Crystal, Symmetry, Case, Method, Remark, Result
tetragonal Ni₃Rh, I4/mmm, fixed CoNi₃ cell, PBEsol+DMFT, -, highest long-lived on-site d-electron moment in the paramagnetic (PM) phase 0.220 Bohr magnetons; maximum instantaneous local moment of a d shell 1.224 Bohr magnetons; mass enhancement m*/m 1.663
tetragonal GaZn₂Nb, P4/mmm, -, PET-OMat-S (machine-learned potential), without LO-TO splitting, highest-frequency Γ mode without LO–TO splitting 237 1/cm
tetragonal InBN₂, P4̄m2, -, mBEEF, -, hole effective mass (harmonic mean over directions) 0.369 mₑ
AlB2N3, P3m1, +2% biaxial strain in the (11-20) plane, PET-OMAD-S (machine-learned potential), -, mean phonon thermal conductivity κph at a temperature of 300 K 81.30 W m⁻¹ K⁻¹; phonon thermal conductivity κph in the plane normal to c at 300 K 95.79 W m⁻¹ K⁻¹; c-axis lattice thermal conductivity at 300 K 52.32 W m⁻¹ K⁻¹; directionally averaged lattice thermal conductivity at 300 K without isotope scattering 86.01 W m⁻¹ K⁻¹
orthorhombic B₂NP, Pmn2₁, -, MS2, -, theoretical minimum direct band gap 1.256 eV
trigonal BaSbAsO₆, P312, -, TPSS, -, theoretical minimum direct band gap 3.373 eV
monoclinic Zn₂Sn₂AsBiSb₂, C2, -, DFT (r2SCAN), -, mean atomic volume 30.6 Å³ per atom
Hf3Ag2AuZn6, Immm, -, DFT (PBEsol), -, DOS near EF (about ±0.4 eV) 0.416 states/eV per atom; G_Hill 37.73 GPa; Hill Young's modulus EH 103.0 GPa; highest Γ-point phonon frequency of the simulation cell 205.1 1/cm; mixing enthalpy with respect to Fm3̄m HfAgZn₂ and Fm3̄m HfAuZn₂ -0.893 meV/atom; Poisson's ratio (Voigt–Reuss–Hill average) 0.366